a shorted capacitor of tetragonal (P4mm) PbTiO3 (001) between SrO-ended SrRuO3(001) electrodes (17 cation planes thick, ending in TiO2, cubic perovskite SrRuO3 strained to fit the film, abrupt single-domain model, with Zr in place of all the outermost cations at its top interface, polarized toward the top interface, planes counted from the interface that the polarization points away from) was studied in r2SCAN+rVV10 (remark: not checked against measurements), where its LDOS at E_F (cation plane 7) equals 7.9e-07 per eV per cation, its LDOS at E_F (cation plane 8) equals 4e-07 per eV per cation, its LDOS at E_F (cation plane 9) equals 1.5e-07 per eV per cation, its LDOS at E_F (cation plane 10) equals 4.5e-08 per eV per cation, its LDOS at E_F (cation plane 11) equals 8.8e-07 per eV per cation and its LDOS at E_F (cation plane 12) equals 1.7e-07 per eV per cation.
a shorted capacitor of polar (Pca21) Hf0.5Zr0.5O2 (001) between W(110) electrodes (8 cation planes thick, ordered alloy, bcc W strained to fit the film, abrupt single-domain model, polarization counted from cubic fluorite, with 1/2 H added for each outermost cation at its top interface, polarized away from the top interface, planes counted from the interface that the polarization points away from) was studied in r2SCAN+rVV10 (remark: not checked against measurements), where its LDOS at E_F (cation plane 7) equals 0.0084 per eV per cation and its LDOS at E_F (cation plane 8) equals 0.22 per eV per cation.
Within r2SCAN+rVV10, a short-circuited TaN(111)/Hf0.5Zr0.5O2(001)/TaN(111) capacitor with a polar Pca2_1 film and Ta-terminated electrodes (8 cation planes thick, ordered alloy, rock-salt TaN strained to fit the film, abrupt single-domain model, polarization counted from cubic fluorite, polarized from bottom to top, with one O vacancy in the outermost layer at the top interface, one per 79 Å², neutral cell, planes counted from the interface that the polarization points away from) (remark: not checked against measurements; an electrode reconstructed) is found to have a LDOS at E_F (cation plane 7) of 0.0095 per eV per cation and a LDOS at E_F (cation plane 8) of 0.16 per eV per cation.